Within transition-state theory with Eckart tunneling on ωB97M-V//ωB97X-D3(BJ), the gas-phase insertion Ti(N(CH3)2)2Cl2 + SiF2 → Ti(N(CH3)2)2(SiClF2)Cl (remark: this method missed its lab check on rates; a lower saddle may exist; overstated, as the saddle lies below the reactants; may be far slower at low pressure) is found to have a log₁₀ of the second-order rate constant (cm³ molecule⁻¹ s⁻¹) in the infinite-pressure limit at 100 °C of -13.5, a log₁₀ of the second-order rate constant (cm³ molecule⁻¹ s⁻¹) in the infinite-pressure limit at 200 °C of -13.9, a log₁₀ of the second-order rate constant (cm³ molecule⁻¹ s⁻¹) in the infinite-pressure limit at 300 °C of -14.1 and a log₁₀ of the second-order rate constant (cm³ molecule⁻¹ s⁻¹) in the infinite-pressure limit at 400 °C of -14.2.
Within RPBE ΔSCF on r²SCAN+rVV10 geometries, an O atom (in ClMoO2; bonded to Mo; one of 2 alike) of the adsorbed product of the step MoO2Cl2 → MoO2Cl* + Cl* on bare Au(111) (coverage 0.86 per nm²) (remark: its lab check passed, but had no case like this; the real surface's full reconstruction is left out; the product may have lower forms) is found to have an EB(O 1s) (EF = 0, calibrated to one experimental line) of 529.77 eV.
Within DD-r²SCAN, Mg on Si's site next to Mg on Si's site in 4H-SiC (P63mc) (in its lowest form at each charge) (remark: the spin is unsure; not checked against measurements) is found to have a relaxation volume in charge state +1 with the Fermi level at the valence band maximum of 15.0 Å^3, an Ω_rel for q = +1 with EF at the conduction-band minimum of 15.5 Å^3, a dE_f/dε_∥ ((001) biaxial strain, tension positive, charge state +1, EF = E_VBM) of -426 meV/%, a dE_f/dε for uniaxial stress ∥ [100] (ε > 0 in tension, q = +1, EF = E_VBM, min. over orientations) of -173 meV/% and a formation energy change per unit tensile strain under [100] uniaxial stress, highest value over orientations, q = +1, EF at the valence band maximum of -164 meV/%.
A Ga atom (bonded to 5 O; 2.64 Å from the defect) at an O vacancy holding two H (charge +2; as one H on metal and a hydroxyl; the missing O was bonded to 2 In and 2 Ga; nearest metals Ga at 1.9 Å, Ga at 2.4 Å, In at 2.5 Å, In at 3.0 Å and In at 3.4 Å) in amorphous multicomponent oxide with In, Ga and Zn cations in a mole ratio of 2:3:1 was studied in LAK on r²SCAN geometries (remark: such values missed their lab check; a learned potential made the glass), where its C_Q(⁷¹Ga) equals 17.4 MHz.
antipolar orthorhombic (Pbca) ZrO2 with Tm on 6.25% of the cation sites and compensating vacancies on 1.56% of the O sites (stress-free, one quasi-random Zr30Tm2O63 cell) was studied in r²SCAN (remark: not checked against measurements), where its E − E_Pca2_1 equals -5.9 meV per formula unit.
Within rev-vdW-DF2, the band of the bend of CH bonded to two C and Pt (mixed with the bend of CH bonded to two C and Ir; the 3rd highest in wavenumber of 4 such; 2 modes per cell) at the reacting site after the step Pt(MeCp)Me3 → Pt(MeCp)Me2* + Me* on bare Ir(111) surface (1.0 nm² cell) (remark: such values missed their lab check in r2SCAN+rVV10; other bonds also changed, which the equation doesn't show; the product may have lower forms) is found to have an intensity-weighted mean harmonic frequency of 894 cm-1.
an O vacancy with added H near the interface of amorphous ZrO2 on amorphous Al2O3 (5.2 Å into the amorphous Al2O3 from interface 1) was studied in r²SCAN (remark: one site in one model; binding against interstitial H probably comes from the glass's unlike sites, not an attraction; includes a wider rearrangement of the stack; not checked against measurements), where its binding energy (positive if bound) relative to interstitial H 4.7 Å into the amorphous Al2O3, Fermi level at mid-gap of amorphous ZrO2 equals 1.54 eV.
A pair made of Ge substituting for Al and Mg substituting for Al in α-aluminum oxide (in its lowest form at each charge) was studied in HSE (remark: the pair may not be bound; not checked against measurements), where its relaxation volume in charge state -2 with the Fermi level at the valence band maximum equals 17.5 Å^3, its Ω_rel for q = -2 with EF at the conduction-band minimum equals 1.1 Å^3, its dE_f/dε_∥ ((001) biaxial strain, tension positive, charge state -2, EF = E_VBM) equals -702 meV/%, its dE_f/dε for uniaxial stress ∥ [100] (ε > 0 in tension, q = -2, EF = E_VBM, min. over orientations) equals -271 meV/% and its formation energy change per unit tensile strain under [100] uniaxial stress, highest value over orientations, q = -2, EF at the valence band maximum equals -230 meV/%.
polar orthorhombic (Pca21) ZrO2 with Ga on 12.5% of the cation sites and compensating vacancies on 3.12% of the O sites (clamped to the polar phase's (111) plane at 0% biaxial strain, in its own lowest orientation, one quasi-random Zr28Ga4O62 cell) was studied in HSE06 on r²SCAN+rVV10 geometries (remark: not checked against measurements; the polar phase is strongly distorted; the best-oriented polar phase is strongly distorted), where its relative energy with respect to the ferroelectric Pca2_1 film equals -2.0 meV per formula unit.
A Zn atom (bonded to 5 O; 3.23 Å from the defect) at interstitial H (charge -1; as H on metal; nearest metals Ga at 1.6 Å, Zn at 2.5 Å, Zn at 3.0 Å, Zn at 3.1 Å and Zn at 3.2 Å) in amorphous Ga-Zn oxide (Ga:Zn = 2:1) was studied in HSE06 on r²SCAN geometries (remark: such values missed their lab check; a learned potential made the glass; usually not the lowest form at this charge), where its ⁶⁷Zn NMR quadrupolar coupling parameter C_Q equals 17.3 MHz.
Within ωB97M-V//ωB97X-D3(BJ), gaseous NbCl4(NHtBu) (name: (tert-butylamido)tetrachloroniobium) (remark: not checked against measurements; the ion is at best metastable) is found to have an ionization energy (adiabatic) of 8.64 eV.
Within r²SCAN with HSE06 band edges, Bi on C's site in Si2CN4 (Aea2) (with chemical potentials relative to the elements of 0 eV for Bi and 0 eV for C) (remark: the host itself is unstable; the chemical potentials are unsure; not converged with the cell's size; an unsure finite-size correction; not checked against measurements) is found to have a formation energy (charge -3, Fermi level at VBM) of 16.49 eV.
interstitial O near the a-HfO2/a-In3GaZn2O8 interface (5.1 Å into the amorphous HfO2 from interface 1, bonded to 3 Hf + 1 O at charge +2, bonded to 3 Hf at charge -2) was studied in HSE (remark: one site in one model; one charge is only metastable; the glass itself may hold the carrier; the defect moves or rebonds away from this site; a charge may be bound only by the small cell; this method missed its lab check; includes rebonding), where its ΔQ between the relaxed geometries of charge states +2 and +1 equals 5.9 amu^½ Å.
Ce substituting for Al in AlInP2 (P-4m2, No. 115) was studied in G0W0@r²SCAN + r²SCAN relaxation energies (remark: less sure for a partly filled d or f shell; a doubtful quasiparticle; not converged with the cell's size; not checked against measurements), where its (1+/0) defect level above the top of the valence band equals 0.47 eV.
Within LAK on r²SCAN geometries, an In atom (bonded to 5 O; 3.42 Å from the defect) at interstitial H (charge +1; as a hydroxyl; nearest metals Zn at 2.5 Å, Zn at 2.6 Å, Ga at 3.3 Å, Zn at 3.4 Å and In at 3.4 Å) in InGaZnO4 in a low-density amorphous state at 5.24 g/cm³ (remark: such values missed their lab check, which had only other elements; a learned potential made the glass; includes a lasting rearrangement of the glass) is found to have a C_Q(¹¹⁵In) of 209 MHz.
A Si dangling bond (backed by three N) with P in place of the Si (charge +1; spin moment 1 μB; 2.0 Å into the amorphous Si3N4 from the interface; nearest its centre are P at 0.0 Å, N at 1.6 Å and N at 1.6 Å) in a stack of SiO2-on-Si3N4 structure was studied in PBEsol on HSE06 geometries (remark: atoms' shifts narrowly missed their lab check; one small model of the interface), where its defect-induced initial-state Si 2p core-level shift for one atom 3.2 Å from the defect center equals 0.99 eV, its defect-induced initial-state O 1s core-level shift for one atom 3.2 Å from the defect center equals 0.53 eV, its defect-induced N 1s BE shift without final-state effects (mean of 2 atoms 3.4 Å from the defect center, lower signed value of the 2 site types there) equals 0.69 eV, its defect-induced initial-state N 1s binding-energy shift for one atom 3.4 Å from the defect center (higher-valued of 2 site types at that distance) equals 0.75 eV, its defect-induced initial-state O 1s core-level shift for one atom 3.4 Å from the defect center equals 0.65 eV and its defect-induced initial-state N 1s core-level shift for one atom 3.5 Å from the defect center equals 0.63 eV.
Within rev-vdW-DF2, atomic silicon on the (100) surface of ferromagnetic nickel (1.8 Si atoms/nm², most stable site) is found to have a frequency ν of the softest of the three localized Si modes with the host held fixed of 260 cm-1, a wavenumber ν̃ of the second highest of three localised silicon vibrations in a static lattice of 263 cm-1 and a Si vibrational frequency (highest of three modes, frozen lattice) of 283 cm-1.
Within rev-vdW-DF2//r²SCAN+rVV10, the etch reaction ScF3(s) + 2 Hdmae(g) → ScF(dmae)2(g) + 2 HF(g) (dmae = 2-dimethylaminoethoxide) of solid ScF3 (Pm-3m) (remark: only r2SCAN+rVV10 has a lab check's verdict) is found to have an overall energy of reaction per atom etched of 2.77 eV.
Within r²SCAN+rVV10, the ligand transfer F* + AlCl(CH3)2 → Cl* + AlF(CH3)2, which hands Cl to a top Ga atom (originally bonded to 3 F and 2 O) on fluorinated β-phase Ga2O3(010) with 11.6 F per square nanometre (1.37 nm² cell) (remark: the ligand ends on another atom; the surface is metastable, as it has a lower form) is found to have a zero-point vibrational energy correction to the overall reaction energy, separated reactants to separated products of 0.00 eV.
The reaction Ge2H6(g) + Cl* → GeH3* + GeH3Cl(g) (exchange with a surface group; the two bonds swap partners) at a surface Ge atom on chlorine-terminated Ge(110) surface (1.36 nm² cell) was studied in rev-vdW-DF2//r²SCAN+rVV10 (remark: not checked against measurements; a higher saddle may lie on the way; includes the strain of a crowded layer; other bonds change too; the products lie above the transition state; the saddle covers only a later part of the step), where its activation barrier relative to the adsorbed state equals -0.08 eV, its saddle-point energy relative to the separated reactants equals -0.43 eV and its overall kinetic barrier for reaction and desorption (largest cumulative climb between any state and a later one) equals 0.22 eV.
A pair made of Sb substituting for Si and a missing Si atom in zinc-blende GeSi (an ordered alloy, net spin 2 μB at charge -1 and 1 μB at charge -2) was studied in HSE (remark: the same atoms are lower as another defect; the spin is unsure; it has rearranged away from the named sites), where its (1−/2−) defect level above the top of the valence band equals 0.43 eV and its (1−/2−) defect level below the bottom of the conduction band equals 0.66 eV.
A pair made of C substituting for Si and Zr substituting for Si in quartz (silica) (P3221, No. 154) (charge +1, spin 1/2, about C1 symmetry, nucleus: O with 2 Si at 1.60 to 1.63 Å, 2.52 Å from the atom with the most spin) was studied in HSE, where its p-orbital spin population in the atom's PAW sphere equals 0.056 electrons.
the breaking of the Si-O bond in a cluster model of SiO2, SiF3-OSiH3, on reaction with OH⁻ in the aqueous phase (4 further explicit waters, etchant at 1 mol/L, associative path) was studied in ωB97M-V/SMD//B3LYP-D4 (remark: this method missed its lab check), where its relative free energy ΔG of the Si–O bond-breaking transition state TS5 at 25 °C (separated reactants taken as zero) equals -32.6 kJ/mol and its Gibbs free energy of the product complex relative to the separated reactants at 25 °C equals -70.6 kJ/mol.
Within HSE, interstitial O near the interface of Hf0.5Zr0.5O2/SiO2 on Si(001) (0.3 Å into the amorphous Hf0.5Zr0.5O2 from interface 2, the first interface of SiO2 with Hf0.5Zr0.5O2, bonded to 1 Hf + 1 O + 1 Zr at charge 0, bonded to 1 Si + 1 Zr at charge -2) (remark: one site in one model; one charge is only metastable; the defect moves or rebonds away from this site; this method missed its lab check; includes rebonding) is found to have a ΔQ between the relaxed geometries of charge states 0 and -2 of 7.8 amu^½ Å.